{"compound": "Sc7IrCl12", "space_group": "R-3", "method": "HSE06", "theoretical band gap [eV]": 0.3}
{"compound": "InLiPb₂S₄", "space_group": "C2/m, no. 12", "method": "r2SCAN+rVV10", "magnetic moment [μB/atom]": 0.0}
{"compound": "Cl₄OU", "space_group": "I4/m, no. 87", "method": "r2SCAN+D4", "density [g/cm³]": 4.04, "energy above competing phases [meV/atom]": 24}
{"compound": "Os2AlSi", "space_group": "Fm-3m", "method": "LDA", "depth of absorption at 30.4 nm by TDDFT [nm]": 31.6, "depth of absorption at 58.4 nm by TDDFT [nm]": 6.9, "reflectance at 30.4 nm by TDDFT [%]": 0.98, "reflectance at 58.4 nm by TDDFT [%]": 37.5}